DFT results

r2SCAN+rVV10 run on BiIn2Te3 (space group P-3m1, trigonal) finished: volumetric mass density = 7.23 g/cc, formation energy ΔEcp relative to the most competing phases = 55 meV/atom, cohesive energy per atom = 2.87 eV/atom, DOS at the Fermi level = 0.42 per eV per atom
Eliashberg theory (on r2SCAN's linear response, with PBEsol's spin-orbit correction) run on BaLaSn (space group I4/mmm, tetragonal) finished: coherence length ξ of the defect-free superconductor from r2SCAN, with any correction for spin-orbit interaction = 216 nm, product λ⟨ω²⟩ of EPC constant and mean square phonon frequency in r2SCAN, with any SOC correction = 32 meV², logarithmic average phonon frequency ω_log in r2SCAN, including any spin-orbit correction = 5.9 meV